| Crystal | Space group | System | Functional | Result |
|---|---|---|---|---|
| scheelite-type HfGeO4 | - | -1.2% (001) biaxial strain | r2SCAN meta-GGA | lowest ω_opt(Γ) (< 0 if imaginary) 145.1 1/cm; relative permittivity εr (electronic contribution, averaged over directions) 4.311; zero-frequency electronic refractive index (directional average) 2.076; optical birefringence (extraordinary minus ordinary) -0.049 |
| Mg2GeO4 | #121 | - | AM05 | lowest ω_opt(Γ) (< 0 if imaginary) 206.7 1/cm |
| Ti3Ru | #71 | -1% (001) biaxial strain | DFT (PBEsol) | lowest ω_opt(Γ) (< 0 if imaginary) 172.6 1/cm |
| Ca2LaCu | #99 | - | PET-OMat-S (machine-learned potential) | lowest ω_opt(Γ) (< 0 if imaginary) 71.64 1/cm |